Simulation summary

Within r²SCAN+rVV10, a Si dangling bond (backed by two Si and one O) near the interface of HfO2 on Si(001) (0.6 Å into the Si from interface 2, the lower (001) face of Si against HfO2, total charge 0, reaction: Si• + H2O → Si-OH + H) (remark: one path at one site in one model; the released atom ends up bonded, not free; the start was held apart, and is no minimum; the path dips below its start; not checked against measurements) is found to have a formation energy of the initial state from the neutral dangling bond and gas-phase H2O of -0.54 eV.